| crystal | symmetry | case | measured | method | remark | result |
|---|---|---|---|---|---|---|
| GaSb–GaAs alloy (45% GaAs) doped with Zn to 10^17.8 cm⁻³, grown at 450 °C, anion share 0.5 and a hydrogen partial pressure of 10^−1 bar, with a post-growth anneal at 450 °C | - | - | - | VASP (PBEsol with hybrid band edges) | an upper limit | log₁₀ of the concentration of compensating charges in cm⁻³ 12 |
| Si: silicon with 1 F, 1 Sb and 1 Si added, structure 2a0006 | - | - | - | Our DFT code (PBEsol) | - | energy relative to the starting structure -0.20 eV |
| KLi3SiO4 | I41/a | - | - | DFT-r2SCAN | - | ΔHf -2.5 eV per atom |
| BaTh4Pt5 | Cmcm, #63 | - | - | r2SCAN+rVV10 | - | volume per atom 25 A^3/atom |
| SrCu2GeSe4 | Ama2 | - | density 5.279 g/cm³ (orthorhombic, single crystal, from X-ray cell) | r2SCAN+rVV10 | - | mass per unit volume 5.34 g/cm³; decomposition energy (negative if stable) 13 meV atom⁻¹; cohesive energy per atom 3.94 eV per atom |
| Zn-[Ga]FER (0 Ge) | - | - | - | Our DFT code (rVV10) | - | binding energy Eb of adsorbed CO 65.1 kJ/mol; binding energy Eb of adsorbed CO2 62.8 kJ/mol; volumetric mass density 2.02 g/cm³; Df 3.4 Å |
| (130) Cs4LiSiO4 surface | I-4, #82 | - | - | DFT-PBE | - | surface energy per unit area 0.0 J m⁻² |
| CaPtSi | I41md | (112) surface | - | DFT-r2SCAN | - | surface energy per unit area 1.1 J m⁻² |
| (001) RbSiHSe surface | P2_1/m, #11 | - | - | r2SCAN+rVV10 | - | surface energy per unit area 0.2 J m⁻² |
| antiperovskite Ba3SnO | Pm-3m | - | - | DFT-PBE | - | mass per unit volume 5.49 g/cm³; decomposition energy (negative if stable) -46 meV atom⁻¹; cohesive energy per atom 3.82 eV per atom; density of states at the Fermi energy 0.04 per eV per atom |
| DyMgPd | P-62m, #189 | - | - | DFT-r2SCAN | - | mass per unit volume 7.59 g/cm³; decomposition energy (negative if stable) -14 meV atom⁻¹; density of states at the Fermi energy 0.80 per eV per atom |
| RhOF | P21/c | - | - | DFT-r2SCAN | - | mass per unit volume 6.87 g/cm³; decomposition energy (negative if stable) 24 meV atom⁻¹; cohesive energy per atom 4.33 eV per atom |